Compound	System	Theory	Remark	Result
Si substituting for Al at the metastable form of the coincidence interface of RuAl(110) with O-terminated α-quartz SiO2(0001)	A = 1.26 nm² per solute, coincidence lattice of 10:6 surface meshes, azimuthal rotation 0°, SiO2 strained by 1.1% and -1%	r2SCAN	this method missed its lab check; an idealized interface, with no sites tried inside the SiO2; the partner has distorted; the clean interface may be only metastable; may not be fully relaxed; the host has moments that may be an artifact; the interface was relaxed in a higher electronic state; the conductor would break within itself first; the fracture surfaces are metastable; the bare oxygen-rich face may have a lower form	Rice-Wang change in cleavage work per impurity atom (negative when embrittling), impurity left on the RuAl side of the cleaved interface 0.18 eV; ΔW_sep/A, solute on the RuAl fracture surface 0.02 J/m2
Re at the Σ5 (310)[001] symmetric tilt grain boundary in bcc Mo	one solute atom per 0.78 nm²	RPBE	only its sign in r2SCAN was checked against measurements	ΔW_sep per solute atom (Rice-Wang), as-cleaved solute site, negative for embrittlement 0.20 eV
interstitial O at the coincidence interface of B20 CoSi(001) with Ta-terminated WC-type TaN(0001)	one solute atom per 1.54 nm², matched at 8:21 surface cells, rotated by 0°, TaN strained by -0.5% and -1.5%	PBEsol	the same calculation in r2SCAN missed its lab check; an idealized interface, with no sites tried inside the TaN; the interface was relaxed in a higher electronic state; the conductor would break within itself first	Rice-Wang change in cleavage work per impurity atom (negative when embrittling), impurity left on the TaN side of the cleaved interface -2.90 eV
As substituting for Si at the Σ3 (111)[1-10] symmetric tilt grain boundary in fluorite NiSi2	one solute atom per 0.88 nm²	PBEsol	not checked against measurements	ΔW_sep per solute atom (Rice-Wang), solute at the most stable site of either fracture surface, negative for embrittlement -0.07 eV
Mo substituting for Ru at the Σ3 (112)[1-10] symmetric tilt grain boundary in RuAl with the CsCl structure	A = 0.87 nm² per solute	PBEsol	not checked against measurements	ΔW_sep per solute atom (Rice-Wang), solute at the most stable site of either fracture surface, negative for embrittlement -0.90 eV
interfacial B at coincident W(001)/TiN(001)	A = 0.80 nm² per solute, coincidence lattice of 8:9 surface meshes, azimuthal rotation 45°, TiN strained by -0.2% and -0.2%	PBEsol	the same calculation in r2SCAN missed its lab check; an idealized interface, with no sites tried inside the TiN	solute-induced change in the work of separation per solute atom in the Rice-Wang model, solute on the W side after fracture (negative = embrittling) 0.21 eV
interfacial nitrogen interstitial in coincidence-matched NiSi2(111)/3C-SiC(111) with Si termination on both slabs	A = 1.13 nm² per solute, coincidence lattice of 9:13 surface meshes, azimuthal rotation 13.9°, SiC strained by 2.9% and 2.9%	PBEsol	the same calculation in r2SCAN missed its lab check; an idealized interface, with no sites tried inside the SiC; the conductor would break within itself first	Rice-Wang change in cleavage work per impurity atom (negative when embrittling), impurity left on the NiSi2 side of the cleaved interface 0.71 eV
F at the Σ3 (111)[1-10] symmetric tilt grain boundary in fcc Rh	one solute atom per 0.75 nm²	PBEsol	only its sign in r2SCAN was checked against measurements	ΔW_sep per solute atom (Rice-Wang), as-cleaved solute site, negative for embrittlement -2.68 eV
Mg replacing Ni at the (110) twin boundary in NiSi with the MnP structure	A = 0.68 nm² per solute	PBEsol	not checked against measurements; the fracture surfaces are metastable	ΔW_sep per solute atom (Rice-Wang), as-cleaved solute site, negative for embrittlement -2.25 eV
Cl at the [1-100](11-21) STGB in hcp Ru (tilt axis [1-100], boundary plane (11-21))	A = 0.84 nm² per solute	PBEsol	only its sign in r2SCAN was checked against measurements	ΔW_sep per solute atom (Rice-Wang), as-cleaved solute site, negative for embrittlement -4.70 eV
Mo substituting for Rh at the Σ3 (112)[1-10] symmetric tilt grain boundary in RhAl with the CsCl structure	A = 0.87 nm² per solute	PBEsol	not checked against measurements	ΔW_sep per solute atom (Rice-Wang), as-cleaved solute site, negative for embrittlement 1.14 eV
Al-site Cl at the commensurate Al3Sc(111)/TiN(111) heterointerface, Ti-terminated on the TiN side	A = 0.87 nm² per solute, coincidence lattice of 1:4 surface meshes, azimuthal rotation 0°, TiN strained by -3.4% and -3.4%	RPBE	the same calculation in r2SCAN missed its lab check; an idealized interface, with no sites tried inside the TiN; the conductor would break within itself first	Rice-Wang change in cleavage work per impurity atom (negative when embrittling), impurity left on the TiN side of the cleaved interface -3.35 eV
Pb solute atom in the Σ9 (221)/[1-10] symmetric tilt GB of face-centred cubic Al	A = 0.96 nm² per solute	PBEsol	only its sign in r2SCAN was checked against measurements	ΔW_sep per solute atom (Rice-Wang), solute at the most stable site of either fracture surface, negative for embrittlement -1.21 eV
fcc Au Σ7 (321)[-111] symmetrical tilt boundary containing K	A = 0.95 nm² per solute	PBEsol	only its sign in r2SCAN was checked against measurements	ΔW_sep per solute atom (Rice-Wang), as-cleaved solute site, negative for embrittlement -1.63 eV
Ge segregated at the Σ5 (310)[001] symmetric tilt grain boundary in fcc Cu	A = 0.81 nm² per solute	r2SCAN	only its sign was checked against measurements	ΔW_sep per solute atom (Rice-Wang), solute at the most stable site of either fracture surface, negative for embrittlement -0.60 eV; segregation-induced change in ideal work of fracture per unit area, solute at its most stable site on either fracture surface -0.12 J/m2
N at the coincidence-site interface formed by Ru(0001) and WC-structure TaN(0001) with Ta termination	A = 1.01 nm² per solute, coincidence lattice of 16:13 surface meshes, azimuthal rotation 13.9°, TaN strained by 2.2% and 2.2%	RPBE	the same calculation in r2SCAN missed its lab check; an idealized interface, with no sites tried inside the TaN; the conductor would break within itself first	Rice-Wang change in cleavage work per impurity atom (negative when embrittling), impurity left on the TaN side of the cleaved interface -1.83 eV